Simulation summary

DFT-LDA gives SnTiCaSrO6 [Pmm2] a mean atomic volume of 12 Å^3/atom.